Calculated properties

When HfCl4 adsorbed on a full inhibitor layer of bis(dimethylamino)dimethylsilane (bound by SiMe2(NMe2)2 + H* → SiC4H12N* + C2H7N; 1.7 per nm²), less one molecule per cell, on amorphous HfO2 surface bearing 6.7 OH groups per nm² (cell footprint 1.19 nm²) is calculated with rev-vdW-DF2//r2SCAN+rVV10 (remark: not checked against measurements; one patch of a glass that a learned potential made), the molecular adsorption energy (negative if bound) is -1.78 eV.
When polar orthorhombic (Pca21) HfO2 with Be on 3.12% of the cation sites and compensating vacancies on 1.56% of the O sites ((001) film at +2% biaxial strain, one quasi-random Hf31BeO63 cell) is calculated with r2SCAN+rVV10, the V per cation is 34.08 Å3, the avg. polar displacement of anions vs. ideal fluorite lattice sites is 0.246 Å and the in-plane film stress, averaged over the two in-plane directions (tensile > 0) is 8.1 GPa.
We ran r2SCAN ΔSCF on r2SCAN+rVV10 geometries on a C atom (in C7H11Ru; bonded to 2 H, C and Ru; one of 2 alike) of the adsorbed product of the step O-H* + Ru(EtCp)(dmpd) → O-Ru(dmpd)* + EtCpH (dmpd = 2,4-dimethylpentadienyl) on (101)-oriented α-cristobalite SiO2 with a single-silanol surface concentration of 4.9 × 10¹⁴ cm⁻² (at a coverage of 0.61/nm²) (remark: not checked against measurements; the product may have lower forms) and found that its core-level C 1s binding-energy shift (relative to C bonded to 2 H, C and Ru in gaseous Ru(EtCp)(dmpd)) is 0.65 eV, its initial-state part of the C 1s shift (relative to C bonded to 2 H, C and Ru in gaseous Ru(EtCp)(dmpd)) is 0.97 eV and its final-state (screening) part of the C 1s shift (relative to C bonded to 2 H, C and Ru in gaseous Ru(EtCp)(dmpd)) is -0.32 eV.
We ran r2SCAN-D4//ωB97X-D3(BJ) on gaseous Te(NH2)(NEtMe) (name: amido(ethylmethylamido)tellurium) (remark: not checked against measurements; the ion is at best metastable) and found that its adiabatic ionization energy is 6.85 eV.
We ran rev-vdW-DF2 on niobium tetrachloride (space group C2/m) and found that its d_min(Cl-Cl) is 3.338 Å, its shortest Cl-Nb interatomic distance is 2.314 Å and its d_min(Nb-Nb) is 3.002 Å.
When the Si-O bond-breaking step in wet etching of SiO2 (modeled by the Si(OH)3-OSiH3 cluster) by liquid water (1 further explicit water, in pure water, an alternative to the lowest path found, associative path) is calculated with ωB97M-V/C-PCM//B3LYP-D4 (remark: this method missed its lab check), the Gibbs energy of activation at 25 °C taken as the largest increase from the reactants or any preceding minimum is 117.3 kJ/mol.
We ran RPBE on Ir boundary self-diffusion along the Σ5 (310)[001] symmetrical tilt GB in fcc Ir (remark: the same calculation in r2SCAN missed its lab check) and found that its activation energy for diffusion along [001] (including any defect formation energy) is 1.95 eV, its activation energy for diffusion along [1-30] (including any defect formation energy) is 1.88 eV and its minimum activation energy over directions, referenced to bulk diffusion is -2.19 eV.
When a free-standing (110) film of 6 cation layers cut from monoclinic (P21/c) ZrO2 (bare) is calculated with HSE06 on r2SCAN+rVV10 geometries (remark: not checked against measurements; the k-mesh can miss a band edge), the energy from the valence band maximum to the vacuum level (average of both surfaces) is 6.75 eV, the χ (mean of both faces) is 1.55 eV and the computed energy band gap (counting any surface states) is 5.20 eV.
We ran r2SCAN+rVV10 on Ca-doped BaZrO3 perovskite (1 Ca replacing Ba per 8 f.u.) (stress-free, space group Pm) (remark: not checked against measurements) and found that its average Ba bond length is 2.924 Å, its minimum Ba bond distance d_min is 2.734 Å, its effective coordination number of Ba is 11.2, its maximum Ba displacement from the ideal position is 0.08 Å, its average Ca bond length is 2.561 Å and its minimum Ca bond distance d_min is 2.498 Å.
When the gas-phase dissociative ionization e⁻ + Se(OMe)2 → Se(OMe)⁺ + OCH3 + 2 e⁻ is calculated with r2SCAN-D4//ωB97X-D3(BJ) (remark: not checked against measurements), the thermochemical onset at 0 K is 10.89 eV.
When La-substituted wurtzite AlN (16.7% cation-site substitution) (0 GPa, one Al40La8N48 quasirandom supercell, spatially uniform +P to −P switching through P6_3/mmc) is calculated with PBEsol (remark: not checked against measurements), the activation barrier for ferroelectric switching is 277.6 meV per formula unit, the energy of the switched state relative to the initial state, with the dopant sites unchanged is 10.5 meV per formula unit and the ferroelectric polarization Ps along c, half of the total reversal 2P_s is 121.1 μC/cm2.
When YPdSi (space group Pmmn) (after r2SCAN structural relaxation, unit cell with a < c < b) is calculated with LAK + Boltzmann transport with a constant relaxation time (remark: the same calculation in r2SCAN missed its lab check on Hall coefficients for a constant mean free path; a component's sign depends on the scattering that is assumed; so anisotropic that a polycrystal's value can lie far from the mean), the ordinary Hall effect (OHE) coefficient in a weak a-axis magnetic field at 295 K (negative for electrons) is 3.67 ×10⁻¹⁰ m³/C, the 295 K ordinary Hall coeff. (low field, B along b, − for electrons, + for holes) is 13.4 ×10⁻¹⁰ m³/C, the low-field ordinary Hall coeff. (295 K, B ∥ c, n-type negative) is 3.19 ×10⁻¹⁰ m³/C and the direction-averaged initial slope dρ_H/dB of the ordinary Hall resistivity at 295 K (negative if electron-like) is 6.75 ×10⁻¹⁰ m³/C.
When a Si atom (bonded to 4 O at 1.60 to 1.64 Å; 7.6 Å into the amorphous SiO2 from the interface) in a stack of a-SiO2/ML-MoS2 is calculated with HSE06 on HSE06+D3(BJ) geometries (remark: one small model of the interface), the IAO partial charge on Si in the ground state is 1.84 e.
When a Si dangling bond (backed by two Si and one Ge, a model of the Pb1 centre) near the interface of SiO2 on pseudomorphic Si0.75Ge0.25(001) with the in-plane lattice constant of Si (1.0 Å into the Si0.75Ge0.25 from interface 1, total charge 0, reaction: Si-H + H2O → Si-OH + H2) is calculated with r2SCAN (remark: one path at one site in one model; the products have a lower arrangement; not checked against measurements), the EFS relative to isolated neutral passivated site + H2O(g) is 0.38 eV.
We ran LDA on wurtzite GaN co-doped with Mg (25% of cation sites) and Nb (12.5% of cation sites) (cell and ions relaxed to zero stress, single Ga30Mg12Nb6N48 SQS cell) (remark: the same calculation in r2SCAN+rVV10 missed its lab check) and found that its εxx^∞ (x ⊥ c) is 6.17 and its high-frequency dielectric constant parallel to the c axis is 6.50.
We ran r2SCAN-D4//ωB97X-D3(BJ) on the gas-phase dissociation SiCpH → SiCp + H (remark: not checked against measurements) and found that its bond dissociation energy at 0 K is 2.96 eV.
When the aqueous cleavage of the B-N bond of B(NH2)(OH)-NHB(NH2)2 (a cluster model of boron nitride) by acid hydrolysis with H3O⁺ (plus 3 explicit H2O, etchant conc. 1 M, proceeding associatively) is calculated with LC-ωPBE-D3(BJ)/SMD//B3LYP-D4 (remark: this method missed its lab check; the change with temperature is unreliable; probably overstates the barrier, as another protonated group would leave first), the decadic logarithm of the Eyring–Polanyi rate per bond in s⁻¹ at 80 °C with etchant at 1 mol dm⁻³ is 5.7 and the decadic logarithm of the Eyring–Polanyi rate per bond in s⁻¹ at 160 °C with etchant at 1 mol dm⁻³ is 7.0.
We ran TASK on oxygen vacancy near the a-Al2O3/a-InGaZnO4 interface (6.4 Å into the a-InGaZnO4 from interface 1) (remark: one site in one model; one charge is only metastable; the glass itself may hold the carrier; the defect moves or rebonds away from this site; a lower structure may be missing; the same calculation in HSE06 missed its lab check) and found that its +2/+1 trap level above the valence band edge of amorphous InGaZnO4 is 3.26 eV.
We ran ωB97M-V/SMD//B3LYP-D4 with no outer waters on the monocation [CoCl(H2O)5]⁺ in water solution (S = 3/2 state in an octahedral environment) and found that its Co–Cl Wiberg bond index is 0.29, its min. Co–O(aqua) Wiberg bond order (WBO) is 0.14 and its maximum Co–OH₂ Wiberg bond index is 0.15.
We ran r2SCAN on Lu-substituted wurtzite GaN (41.7% cation-site substitution) (cell and ions relaxed to zero stress, single Ga28Lu20N48 SQS cell) (remark: not checked against measurements) and found that its electromechanical coupling factor kt² is 12.0 %.
When B on Si's site in Si2ON2 (space group Cmc21) is calculated with HSE06, the nearest-neighbour distance dNN of B (neighbour: O), charge +1 is 1.42 Å, the displacement of B from the lattice site in charge state +1 is 0.05 Å, the nearest-neighbour distance dNN of B (neighbour: O), charge 0 is 1.46 Å, the displacement of B from the lattice site in charge state 0 is 0.11 Å, the nearest-neighbour distance dNN of B (neighbour: O), charge -1 is 1.48 Å and the displacement of B from the lattice site in charge state -1 is 0.05 Å.
When a Zn atom (bonded to 4 O; 3.60 Å from the defect) at an O vacancy holding one H (charge +1; as H on metal; the missing O was bonded to 1 In and 3 Zn; nearest metals Zn at 2.0 Å, Zn at 2.0 Å, In at 2.4 Å, Zn at 2.4 Å and Zn at 3.2 Å) in amorphous In-Zn oxide (In:Zn = 1:3) is calculated with r2SCAN (remark: such values missed their lab check; a learned potential made the glass; the sign means little, as η is near 1), the ⁶⁷Zn quadrupolar coupling constant C_Q is -15.8 MHz and the electric field gradient asymmetry parameter is 1.
When a vacancy of O in rhombohedral LaAlO3 (space group R-3c) (charge +2) is calculated with r2SCAN (remark: such values missed their lab check, which had only other elements), the Al 2p binding-energy shift from the defect-free crystal in the initial-state approximation (average of 2 atoms 2.1 Å from the defect center) is 0.28 eV, the initial-state shift in La 3d core-electron binding energy (ΔCEBE) from its perfect-crystal value, for a single atom 2.6 Å from the defect center is 0.23 eV, the La 3d binding-energy shift from the defect-free crystal in the initial-state approximation (average of 2 atoms 2.8 Å from the defect center) is 0.10 eV and the initial-state shift in La 3d core-electron binding energy (ΔCEBE) from its perfect-crystal value, for a single atom 2.9 Å from the defect center is 0.03 eV.
We ran r2SCAN + Boltzmann transport with a constant relaxation time on LiCaPb (space group P-6m2) (r2SCAN-relaxed structure) (remark: this method missed its lab check on Hall coefficients for a constant mean free path) and found that its ordinary Hall effect (OHE) coefficient in a weak a-axis magnetic field at 295 K (negative for electrons) is 19.6 ×10⁻¹⁰ m³/C, its low-field ordinary Hall coeff. (295 K, B ∥ c, n-type negative) is 18.6 ×10⁻¹⁰ m³/C and its direction-averaged initial slope dρ_H/dB of the ordinary Hall resistivity at 295 K (negative if electron-like) is 19.3 ×10⁻¹⁰ m³/C.